## TiNb2TaC4 [P2/m, No. 10]
GGA-PBE results
enthalpy of formation: -0.73 eV/atom

## Ni4SiGe3 [Pmn2_1, No. 31]
vdW-DF-cx results
remark: doubtful: it includes the strain energy of another functional's geometry
enthalpy of formation: -0.31 eV/atom

## ZnSnN2 [P-6m2, No. 187]
PBE+D3(BJ) results
enthalpy of formation: 0.72 eV/atom

## Zr4RuPt3Si4 [Pm, No. 6]
SevenNet-l3i5 (machine-learned potential) results
enthalpy of formation: -1.11 eV/atom